Calculated properties

At the HSE level, CdZnAs2O7 in Cc shows a theoretical band gap of 3.89 eV.
According to rev-vdW-DF2, Zn6AgPd2 in P-62m has an atomic volume of 14.9 Å³/atom.
According to WC, InCu in P6/mmm has a DOS within ~0.2 eV of EF of 0.341 states/eV per atom.
According to AK13, Cd4SeO3 in P-43m has an electron band mass of 0.13 m₀.